Simulation summary

We ran r²SCAN on Ra2ZrSi2O8 in P4bm and found that its calculated density is 5.83 g cm⁻³, its E$_{hull}$ (compound itself excluded from the hull) is 3 meV atom⁻¹ and its cohesive energy is 6.41 eV atom⁻¹. When KNaTa2O6 in R3 is calculated with r2SCAN+rVV10, the calculated density is 6.98 g cm⁻³, the E$_{hull}$ (compound itself excluded from the hull) is 17 meV atom⁻¹ and the cohesive energy is 6.53 eV atom⁻¹. We ran r²SCAN on 4H-GaP in P63mc and found that its calculated density is 4.13 g cm⁻³, its E$_{hull}$ (compound itself excluded from the hull) is -454 meV atom⁻¹ and its cohesive energy is 3.63 eV atom⁻¹. Measurements on GaP (F-43m) find a density of 4.1 g/cm³ and a cohesive energy of 165.8 kcal/mol. We ran r2SCAN+rVV10 on trechmannite (AgAsS$_2$) and found that its calculated density is 4.83 g cm⁻³ and its E$_{hull}$ (compound itself excluded from the hull) is -15 meV atom⁻¹. Experiment gives it a density of 4.7 g/cm³ (trechmannite). When Pa$_2$BeB$_{10}$ in Cmmm is calculated with r²SCAN, the calculated density is 7.88 g cm⁻³, the E$_{hull}$ (compound itself excluded from the hull) is -3 meV atom⁻¹, the cohesive energy is 6.52 eV atom⁻¹ and the N(E$_F$) is 0.42 per eV per atom. We ran optB86b-vdW on 1T-TiSe$_2$ and found that its calculated density is 5.30 g cm⁻³, its E$_{hull}$ (compound itself excluded from the hull) is -32 meV atom⁻¹ and its N(E$_F$) is 0.32 per eV per atom. In the lab, it shows a density of 5.26 g/cm³ (hexagonal). We ran r²SCAN on PtCdAs₂P₄ in Pnnn and found that its calculated density is 6.00 g cm⁻³, its cohesive energy is 3.37 eV atom⁻¹ and its N(E$_F$) is 0.228 per eV per atom. We ran rev-vdW-DF2 on Nb$_2$SiTe$_4$ in P2$_1$/c and found that its calculated density is 6.65 g cm⁻³ and its E$_{hull}$ (compound itself excluded from the hull) is -23 meV atom⁻¹. When Bi2Sb2C3H6Te5Cl2 in P1 is calculated with rev-vdW-DF2, the calculated density is 5.24 g cm⁻³ and the E$_{hull}$ (compound itself excluded from the hull) is 25 meV atom⁻¹. When ScVN$_2$ in P6$_3$/mmc is calculated with r²SCAN, the calculated density is 5.31 g cm⁻³, the E$_{hull}$ (compound itself excluded from the hull) is 70 meV atom⁻¹ and the cohesive energy is 6.27 eV atom⁻¹. When VTc$_3$ in Fm-3m is calculated with r²SCAN, the calculated density is 10.18 g cm⁻³, the E$_{hull}$ (compound itself excluded from the hull) is 137 meV atom⁻¹, the cohesive energy is 5.94 eV atom⁻¹ and the N(E$_F$) is 0.99 per eV per atom. We ran r2SCAN+rVV10 on ThPt$_2$CdBi$_2$ in I-42d and found that its calculated density is 12.53 g cm⁻³, its E$_{hull}$ (compound itself excluded from the hull) is 99 meV atom⁻¹, its cohesive energy is 4.80 eV atom⁻¹ and its N(E$_F$) is 0.13 per eV per atom.